DFT results

Crystal, System, Functional, Force pulling the SiHCl2 back (at 18.39 fs) [eV/Å], Force pulling the SiHCl2 back (at 38.19 fs) [eV/Å], Force pulling the SiHCl2 back (at 62.39 fs) [eV/Å], Force pulling the SiHCl2 back (at 95.39 fs) [eV/Å], Force pulling the SiHCl2 back (at 152.59 fs) [eV/Å]
dimerized Si(100) (2×1) precovered with one H per dimer atom and loaded with an additional 2.5 HCl per nm², "recoil ejection of SiHCl2 from the surface, kick along the outward normal to the group SiHCl2 as a whole, which has 1 Si-Si bond to the surface and whose Si lies 1.08 Å below the highest atom, 1.18 nm² cell at 0 K, one trajectory after a recoil of 4.356 eV", r²SCAN molecular dynamics, 1.91, 2.03, 1.84, 1.68, 0.59